DFT results

Cu<sub>2</sub>AgLi<sub>2</sub> [I4/mmm] by PET-MAD-S 1.6 (machine-learned potential) (remark: doubtful: the cell and its end members may not have kept one structure) → ΔH<sub>mix</sub> relative to Ag<sub>3</sub>Cu<sub>2</sub> (I4/mmm) and Li<sub>3</sub>Cu<sub>2</sub> (I4/mmm) -72.84 meV/atom